DFT results

Formula  Space group  System  Method  Remark  Result
Na2AgPS4  P21  -  r²SCAN  -  calculated VBM–CBM gap 2.17 eV
GaSiPN4  I212121  (011) surface  r²SCAN  -  surface energy 2.22 J/m²
Ba$_2$CuWO$_6$  Cmc2$_1$  temperature: 300  HSE06  without scattering by spins  largest eigenvalue of the κ$_l$ tensor at 300 K (HSE06 + BTE) 1.88 W/m·K; mean phonon thermal conductivity κ$_{ph}$ at 300 K for isotopically pure material (Boltzmann transport, HSE06) 1.76 W/m·K; lattice thermal conductivity along the a axis at 300 K from the Boltzmann transport equation with HSE06 1.88 W/m·K; lattice thermal conductivity κ$_b$ at 300 K from HSE06 BTE calculations 1.60 W/m·K; κ$_L$ along c at 300 K (HSE06, phonon BTE) 1.78 W/m·K
IrB  P$\bar{6}$m2  -  r²SCAN  -  enthalpy of formation -0.21 eV per atom